First-principles data

GGA-PBEsol gives P substituting for As in Nb6AlAs [Pm-3] (1 in 4) an electronic DOS in a window of about ±0.4 eV centered on the Fermi energy of 0.967 states/eV per atom.

GGA-PBE predicts that Ni2Sc [Fd-3m, no. 227] has an electronic DOS in a window of about ±0.4 eV centered on the Fermi energy of 0.830 states/eV per atom.

r2SCAN meta-GGA gives neutral H in an interstitial position in Re2W [P-3m1, no. 164] (24-atom cell) an electronic DOS in a window of about ±0.4 eV centered on the Fermi energy of 0.758 states/eV per atom.

GGA-PBE gives C at the N position (next to 1 Nb and 3 Ti) in TiNbN2 [P3m1, no. 156] (25% C) an electronic DOS in a window of about ±0.4 eV centered on the Fermi energy of 0.657 states/eV per atom.

GGA-PBEsol gives Mo2CoAl [F-43m] an electronic DOS in a window of about ±0.4 eV centered on the Fermi energy of 0.885 states/eV per atom.

PBEsol+D3(BJ) predicts that Sn at the Si position in Si4GeC3 [P-43m, no. 215] (1 in 16) (remark: doubtful) has an electronic DOS in a window of about ±0.4 eV centered on the Fermi energy of 0.113 states/eV per atom.

rSCAN predicts that Ta at the Nb position in a sheet of WNbS2Te2 (25% Ta) has an electronic DOS in a window of about ±0.4 eV centered on the Fermi energy of 0.546 states/eV per atom.

DFT-LDA predicts that Ge2C3Si3 [P3m1] has an electronic DOS in a window of about ±0.4 eV centered on the Fermi energy of 0.146 states/eV per atom.

RPBE predicts that ZrTe [P-6m2] has an electronic DOS in a window of about ±0.4 eV centered on the Fermi energy of 0.295 states/eV per atom.

r2SCAN+rVV10 gives Pt at the Fe position (12-fold site) in diiron arsenide [P4/nmm, no. 129] (1 in 16) an electronic DOS in a window of about ±0.4 eV centered on the Fermi energy of 0.564 states/eV per atom, a spin polarisation near the Fermi level of -32.52 %, a net spin magnetisation per cell of 41.93 Bohr magnetons and a largest on-site spin moment of 3.001 Bohr magnetons.

PBE+D3 predicts that As at the Si position (next to 3 C) in CSi3 [R3m, no. 160] (1 in 21) (remark: doubtful) has an electronic DOS in a window of about ±0.4 eV centered on the Fermi energy of 0.143 states/eV per atom.

GGA-PBEsol gives Al3S4 [Fd-3m] (remark: doubtful) an electronic DOS in a window of about ±0.4 eV centered on the Fermi energy of 0.223 states/eV per atom.